Within B2GP-PLYP-D3(BJ)//ωB97X-D3(BJ), the dissociation of CoHCl2 into CoCl2 and H in the gas phase (remark: not checked against measurements; spin-contaminated) is found to have a bond dissociation energy D_0 of 0.83 eV.